Simulation summary

[DFT (PBE)] monoclinic ordered Ge0.5Si0.5O2 (#5): computed direct band gap = 4.200 eV
[TPSS] Ga3AlN3Sb (P3m1) (remark: doubtful: it includes the strain energy of another functional's geometry): ΔE_f = -0.44 eV/atom